Compound, Symmetry, System, Method, Remark, Result, observed
Co3Fe4Ni2Pt, Amm2, -, HSE06 hybrid DFT, doubtful: it includes the strain energy of another functional's geometry, heat of formation -0.2 eV/atom, -
Bi2La3Te, P-3m1, -, DFT-LDA, -, density of states within about 0.4 eV of the Fermi energy 0.448 states/eV per atom, -
LiF2H, R-3m, "(10-10) surface, 4.3 Å film", GGA-PBEsol, -, ionization potential (IP) 7.2 eV, -
La3O6Y, P-6m2, "chlorine substitutional on oxygen (ClO), on 1 of 18 sublattice sites", r2SCAN+SOC, -, calculated largest gap near E_F 2.096 eV; calculated gap between the highest occupied and lowest unoccupied levels 0.000 eV, -
KPZn, -, "(11-20)-oriented film, with a thickness of about 10 Å, orientation given in the ordered crystal's own axes", HSE06 hybrid DFT, -, ionization potential (IP) 4.0 eV, -
carborundum (SiC), R3m, "free-standing 2D crystal, N = 3 layers", TASK, doubtful, ionization potential (IP) 4.6 eV, SiC (phase not stated): ionisation energy 6.5 eV (approximate value)
AlBiO3, -, "(100)-oriented film, ca. 8 Å thick, in the ordered crystal's own setting, outermost Bi sites occupied by Sc", HSEsol, -, calculated E_g^dir 3.939 eV, -
In5S7, C2/m, -, r2SCAN+SOC, -, density of states within about 0.4 eV of the Fermi energy 0.145 states/eV per atom, -